Simulation summary

r2SCAN+rVV10 predicts that a RuAl(110)/FE-Hf$_{0.5}$Zr$_{0.5}$O$_{2}$(001) (Pca2_1)/RuAl(110) junction at zero bias (short circuit) (8 cation planes thick, ordered alloy, CsCl-type RuAl strained to fit the film, abrupt single-domain model, polarization counted from cubic fluorite, with 1/2 O removed and 1/2 F added for each outermost cation at its top interface, polarized toward the top interface, planes counted from the interface that the polarization points away from) (remark: not checked against measurements) has an average Bader charge of the cations in cation plane 7 of 2.67 e and an average Bader charge of the cations in cation plane 8 of 2.32 e. r2SCAN+rVV10 gives a short-circuited capacitor of orthorhombic Pca2_1 Hf$_{0.5}$Zr$_{0.5}$O$_{2}$(001) with ZrN(001) electrodes (8 cation planes thick, ordered alloy, rock-salt ZrN strained to fit the film, abrupt single-domain model, polarization counted from cubic fluorite, polarized from bottom to top, with one O moved from the film's outermost layer into the electrode at the top interface, one per 53 Å², neutral cell, planes counted from the interface that the polarization points away from) (remark: not checked against measurements) an average Bader charge of the cations in cation plane 7 of 2.65 e and an average Bader charge of the cations in cation plane 8 of 2.22 e. r2SCAN+rVV10 gives a wurtzite Al$_{0.67}$Sc$_{0.33}$N(0001) thin-film capacitor with its top and bottom Mo(110) electrodes shorted together (8 cation planes thick, ordered alloy with zigzag chains of the rarer cation, bcc Mo strained to fit the film, abrupt single-domain model, with Ru in place of the metal of the electrode's first plane at its top interface, polarized toward the top interface, planes counted from the interface that the polarization points away from) (remark: not checked against measurements; an electrode reconstructed) an average Bader charge of the cations in cation plane 7 of 2.22 e and an average Bader charge of the cations in cation plane 8 of 2.11 e. r2SCAN+rVV10 predicts that a shorted capacitor of polar (Pca21) Hf0.5Zr0.5O2 (001) between Ta-ended TaN(111) electrodes (8 cation planes thick, ordered alloy, rock-salt TaN strained to fit the film, abrupt single-domain model, polarization counted from cubic fluorite, with 1/2 O removed and 1/2 N added for each outermost cation at its top interface, polarized away from the top interface, planes counted from the interface that the polarization points away from) (remark: not checked against measurements; an electrode reconstructed) has an average Bader charge of the cations in cation plane 7 of 2.66 e and an average Bader charge of the cations in cation plane 8 of 2.16 e. r2SCAN+rVV10 gives a short-circuited W(110)/ZrO$_{2}$(001)/W(110) capacitor with a polar Pca2_1 film (8 cation planes thick, bcc W strained to fit the film, abrupt single-domain model, polarization counted from cubic fluorite, with 1/2 H added for each outermost cation at its top interface, polarized away from the top interface, planes counted from the interface that the polarization points away from) (remark: not checked against measurements) an average Bader charge of the cations in cation plane 7 of 2.67 e and an average Bader charge of the cations in cation plane 8 of 2.29 e. r2SCAN+rVV10 predicts that tetragonal (P4mm) PbTiO$_{3}$(001) sandwiched between short-circuited Ag(001) electrodes (16 cation planes thick, ending in TiO2 below and PbO above, fcc Ag strained to fit the film, abrupt single-domain model, polarized toward the top interface, planes counted from the interface that the polarization points away from) (remark: not checked against measurements; the electrode is strained by up to 5.0%) has an average Bader charge of the cations in cation plane 7 of 2.30 e, an average Bader charge of the cations in cation plane 8 of 1.43 e, an average Bader charge of the cations in cation plane 9 of 2.30 e, an average Bader charge of the cations in cation plane 10 of 1.43 e, an average Bader charge of the cations in cation plane 11 of 2.30 e and an average Bader charge of the cations in cation plane 12 of 1.43 e. r2SCAN+rVV10 gives a shorted thin-film capacitor of wurtzite-structured Zn$_{0.67}$Mg$_{0.33}$O(0001) with C-terminated TiC(111) as top and bottom electrodes (8 cation planes thick, ordered alloy with zigzag chains of the rarer cation, rock-salt TiC strained to fit the film, single domain, planes counted from the interface that the polarization points away from) (remark: not checked against measurements; the electrode is strained by up to 6.1%; an electrode reconstructed; an interface reacted) an average Bader charge of the cations in cation plane 7 of 1.30 e and an average Bader charge of the cations in cation plane 8 of 1.00 e. r2SCAN+rVV10 gives tetragonal (P4mm) PbZr$_{0.5}$Ti$_{0.5}$O$_{3}$(001) sandwiched between short-circuited V(001) electrodes (17 cation planes thick, ending in PbO, ordered alloy, bcc V strained to fit the film, single domain, planes counted from the interface that the polarization points away from) (remark: not checked against measurements; the electrode is strained by up to 5.3%; an interface reacted) an average Bader charge of the cations in cation plane 7 of 1.40 e, an average Bader charge of the cations in cation plane 8 of 2.46 e, an average Bader charge of the cations in cation plane 9 of 1.40 e, an average Bader charge of the cations in cation plane 10 of 2.46 e, an average Bader charge of the cations in cation plane 11 of 1.40 e and an average Bader charge of the cations in cation plane 12 of 2.46 e. r2SCAN+rVV10 gives a shorted capacitor of wurtzite GaN (0001) between MoO2-ended SrMoO3(001) electrodes (8 cation planes thick, cubic perovskite SrMoO3 strained to fit the film, abrupt single-domain model, planes counted from the interface that the polarization points away from) (remark: not checked against measurements) an average Bader charge of the cations in cation plane 7 of 1.62 e and an average Bader charge of the cations in cation plane 8 of 1.44 e. r2SCAN+rVV10 gives a shorted capacitor of polar (Pca21) Hf0.5Zr0.5O2 (001) on Ti-ended TiN(111) and under Au(111) (8 cation planes thick, ordered alloy, rock-salt TiN and fcc Au strained to fit the film, abrupt single-domain model, polarization counted from cubic fluorite, polarized toward the top interface, planes counted from the interface that the polarization points away from) (remark: not checked against measurements; an electrode reconstructed) an average Bader charge of the cations in cation plane 7 of 2.67 e and an average Bader charge of the cations in cation plane 8 of 2.53 e.